| formula | symmetry | functional | result |
|---|---|---|---|
| Cu4ZnO3 | Pmmm | r2SCAN meta-GGA | ρ_calc 6.79 g/cm^3; energy relative to the most stable decomposition products 67 meV per atom; cohesive energy 3.92 eV/atom; N(EF) 0.13 per eV per atom |
| Y2Pt2Te5 | P21/m | r2SCAN+rVV10 | ρ_calc 7.44 g/cm^3; energy relative to the most stable decomposition products 76 meV per atom; cohesive energy 4.75 eV/atom; N(EF) 0.25 per eV per atom |
| Ta3Mn2GaN | Fd-3m | r2SCAN meta-GGA | ρ_calc 12.80 g/cm^3; energy relative to the most stable decomposition products -16 meV per atom; cohesive energy 6.01 eV/atom; N(EF) 0.54 per eV per atom |
| Fe₂NiSiO₆ | Pnma, orthorhombic | r2SCAN+U | ρ_calc 4.63 g/cm^3; energy relative to the most stable decomposition products 97 meV per atom |
| FeMnMgS₃ | Cc, monoclinic | r2SCAN+rVV10 | ρ_calc 3.06 g/cm^3; energy relative to the most stable decomposition products 60 meV per atom; cohesive energy 4.29 eV/atom |
| Mo₅Y | P4/mmm, tetragonal | r2SCAN meta-GGA | ρ_calc 8.76 g/cm^3; energy relative to the most stable decomposition products 54 meV per atom; cohesive energy 5.33 eV/atom; N(EF) 0.73 per eV per atom |
| Fe₈Mn₄Tb | Fmm2, orthorhombic | r2SCAN meta-GGA | ρ_calc 7.62 g/cm^3; energy relative to the most stable decomposition products 61 meV per atom; N(EF) 0.69 per eV per atom |
| Pd₃Mn₂Ti₅ | R3̄m, rhombohedral | r2SCAN meta-GGA | ρ_calc 7.27 g/cm^3; energy relative to the most stable decomposition products 115 meV per atom; cohesive energy 4.53 eV/atom; N(EF) 1.06 per eV per atom |